DFT results

formula & system & theory & remark & activation energy from the adsorbed state [eV] & transition-state energy referenced to the reactants at infinite separation [eV] \\
\hline
amorphous Si3N4 with 4.3 NH2 and 4.3 NH per nm², carrying the product of Ru(tmm)(CO)3 → Ru(tmm)(CO)2* + CO & reaction Ru(tmm)(CO)2* + H2 → Ru(tmm)(CO)(H2)* + CO, 1.16 nm² supercell & ωB97M-V//r²SCAN+rVV10 & not checked against measurements; a lower path may exist; its edge-sharing tetrahedra may be unusually reactive; one patch of a glass that a learned potential made; the slab has a lower form & 2.17 & 2.06 \\